## Al2 Pd1 Pt3 Y2 (P3m1)
rev-vdW-DF2 results
remark: doubtful: it includes the strain energy of another functional's geometry
formation energy from the elements: -1.14 eV atom⁻¹

## Pb2 S3 Sn1 (Immm)
AM05 results
formation energy from the elements: -0.54 eV atom⁻¹

## PdAuNiSn (P3m1)
PBEsol results
formation energy from the elements: -0.06 eV atom⁻¹

## Cd3 S2 Te2 Zn1 (Pmm2)
r2SCAN results
formation energy from the elements: -0.67 eV atom⁻¹